First-principles data

optB86b-vdW run on NiRu2GeSi2 [P4/mmm, no. 123] finished: elastic constant C33 = 370.9 GPa, elastic constant C44 = 66.06 GPa, Poisson's ratio νH in the Hill approximation = 0.346, polycrystalline longitudinal sound velocity = 6.067 km/s, transverse wave speed cT in a polycrystalline solid = 2.942 km/s, Debye temperature derived from elastic moduli = 422.7 K
r2SCAN meta-GGA run on Ga2SrAs2 [P6_3/mmc, no. 194], with the lattice vectors of SrGa2P2 finished: elastic constant C33 = 145.7 GPa, elastic constant C44 = 51.71 GPa, Poisson's ratio νH in the Hill approximation = 0.255, polycrystalline longitudinal sound velocity = 5.236 km/s, transverse wave speed cT in a polycrystalline solid = 3.005 km/s, Debye temperature derived from elastic moduli = 352.7 K
r2SCAN meta-GGA run on TlLiKSb [R3m, no. 160] finished: elastic constant C33 = 21.65 GPa, elastic constant C44 = 6.98 GPa, Poisson's ratio νH in the Hill approximation = 0.280, polycrystalline longitudinal sound velocity = 2.517 km/s, transverse wave speed cT in a polycrystalline solid = 1.391 km/s, Debye temperature derived from elastic moduli = 144.9 K
DFT (PBEsol) run on BaAgAl3 [I4mm] finished: elastic constant C33 = 88.48 GPa, elastic constant C44 = 45.28 GPa, Poisson's ratio νH in the Hill approximation = 0.258, polycrystalline longitudinal sound velocity = 4.721 km/s, transverse wave speed cT in a polycrystalline solid = 2.698 km/s, Debye temperature derived from elastic moduli = 314.9 K
DFT (PBEsol) run on AlIn2P2As [I4/mmm, no. 139] finished: elastic constant C33 = 161.1 GPa, elastic constant C44 = 18.78 GPa, Poisson's ratio νH in the Hill approximation = 0.332, polycrystalline longitudinal sound velocity = 4.817 km/s, transverse wave speed cT in a polycrystalline solid = 2.414 km/s, Debye temperature derived from elastic moduli = 298.9 K
DFT (PBEsol) run on CsNaCd2Sb2 [P-3m1] finished: elastic constant C33 = 29.38 GPa, elastic constant C44 = 13.69 GPa, Poisson's ratio νH in the Hill approximation = 0.252, polycrystalline longitudinal sound velocity = 2.951 km/s, transverse wave speed cT in a polycrystalline solid = 1.698 km/s, Debye temperature derived from elastic moduli = 177.8 K
DFT (PBEsol) run on Pd6Ba2SiAs [R-3m, no. 166] finished: elastic constant C33 = 137.3 GPa, elastic constant C44 = 21.96 GPa, Poisson's ratio νH in the Hill approximation = 0.375, polycrystalline longitudinal sound velocity = 4.101 km/s, transverse wave speed cT in a polycrystalline solid = 1.834 km/s, Debye temperature derived from elastic moduli = 224.2 K
HSE06 hybrid DFT run on Ag3Co2Sc3 [P-62m, no. 189] finished: elastic constant C33 = 153.2 GPa, elastic constant C44 = 37.81 GPa, Poisson's ratio νH in the Hill approximation = 0.318, polycrystalline longitudinal sound velocity = 4.679 km/s, transverse wave speed cT in a polycrystalline solid = 2.418 km/s, Debye temperature derived from elastic moduli = 312.3 K
r2SCAN meta-GGA run on CuFe3 [Pm-3m, no. 221] (remark: doubtful: this method may have relaxed the cell to another structure than the given one) finished: elastic constant C33 = 196.7 GPa, elastic constant C44 = 47.18 GPa
HSE06 hybrid DFT run on La2PtNi3 [R-3m], on the lattice of Ca2PtNi3 finished: elastic constant C33 = 227.3 GPa, elastic constant C44 = 44.18 GPa, Poisson's ratio νH in the Hill approximation = 0.364, polycrystalline longitudinal sound velocity = 4.500 km/s, transverse wave speed cT in a polycrystalline solid = 2.078 km/s, Debye temperature derived from elastic moduli = 276.0 K
r2SCAN meta-GGA run on Ga6Ba5 [P-6m2, no. 187] finished: elastic constant C33 = 55.76 GPa, elastic constant C44 = 16.74 GPa, Poisson's ratio νH in the Hill approximation = 0.239, polycrystalline longitudinal sound velocity = 3.206 km/s, transverse wave speed cT in a polycrystalline solid = 1.878 km/s, Debye temperature derived from elastic moduli = 197.9 K
DFT (PBEsol) run on Rb2NaTa3O9 [P-3m1] finished: elastic constant C33 = 332.7 GPa, elastic constant C44 = 150.2 GPa, Poisson's ratio νH in the Hill approximation = 0.243, polycrystalline longitudinal sound velocity = 6.978 km/s, transverse wave speed cT in a polycrystalline solid = 4.067 km/s, Debye temperature derived from elastic moduli = 573.9 K